formula & symmetry & system & method & remark & result \\
\hline
CdHgSeTe & #156 & point defect Vac$_{Se}^{×}$, 36-atom cell, from the pure elements & r2SCAN & doubtful: it includes the strain energy of another functional's geometry & E$_{form}$ 1.4 eV \\
Nb$_2$VN$_3$ & #187 & point defect Ta$_{Nb}$ (site 1 of 2), 8.33% Ta & r2SCAN & - & average DOS within approximately ±0.4 eV of the Fermi level 0.166 states/eV per atom \\
ScCu2GaO4 & P-3m1 & (11-20) surface, 7.7 Å film & r²SCAN+D3(BJ) & - & EA 3.1 eV \\
HfTiSbP & #186 & - & PBE & - & cell length a 3.726 Å; cell length c 12.93 Å \\